First-principles data

Formula; Space group; Case; Method; Remark; Result
In3Ga3SeTe5; Cm; -; PBEsol+D3(BJ); doubtful: it includes the strain energy of another functional's geometry; E_f -0.25 eV/atom
cubic AlIrMn2; F-43m; neutral Mn vacancy (V_Mn) (next to 4 Ir and 4 Mn), 32-atom supercell; DFT-PBEsol; doubtful: the cells may be in different spin or electronic states, so their differences needn't come from the stated change; "density of states within about 0.4 eV of the Fermi energy 0.750 states/eV per atom; spin polarization near the Fermi level 20.35 %; net spin magnetisation per cell 23.25 μB; highest spin magnetic moment among all atomic sites 2.807 μB"